Computed values

- CsK2TlCl4 (space group P2/m): r2SCAN shortest center-to-vertex distance in the Tl coordination polyhedron 3.291 Å, maximum first-shell Tl–neighbour separation r_max 3.293 Å